r²SCAN+rVV10 gives GaSb2Te [P4/mmm] an E_f of 0.0 eV/atom. r2SCAN meta-GGA gives BaCo2Si2 [I4/mmm, No. 139] an E_f of -0.4 eV/atom.